Simulation summary

At the GGA-PBEsol level, V$_2$W$_3$Sn (Cmmm, orthorhombic) shows a mean atomic volume of 15 Å^3/atom.
According to r²SCAN, Cr$_2$MnZnF$_8$ (C2/m, monoclinic) (remark: not the ground state) has a mean atomic volume of 13 Å^3/atom.
At the r2SCAN+D3(BJ) level, BaMo$_3$Te$_3$ (P6$_3$/m, hexagonal) shows a mean atomic volume of 26 Å^3/atom.
At the r2SCANh level, InGaAsP (P1, triclinic) shows a mean atomic volume of 25 Å^3/atom.